First-principles data

Within MACE-MPA-0 (machine-learned potential), ordered ZnSe₀.₂₅Te₀.₅S₀.₂₅ in Cm, monoclinic is found to have a volume of 25.7 Å³ per atom.